First-principles data

At the r2SCAN level, AgHgAsS3 (space group Cc, no. 9) shows a me* of 0.64 m_e.

According to r²SCAN+D4, ordered In0.5Ga0.5S0.5Se0.5 (space group Pm, no. 6) (uniaxial strain ∥ [100]: +1.5%) has a computed bandgap of 1.01 eV.

At the GW (G0W0 from PBE) level, ordered Mg0.75Zn0.25O (space group Pm-3m, no. 221) (+2% biaxial strain in (001), no Poisson relaxation) shows a computed lowest direct bandgap of 4.704 eV.

At the HSE06 level, BaTiO2S (space group Pm, no. 6) (-2.4% strain along [010], no Poisson relaxation) shows a computed lowest direct bandgap of 2.815 eV.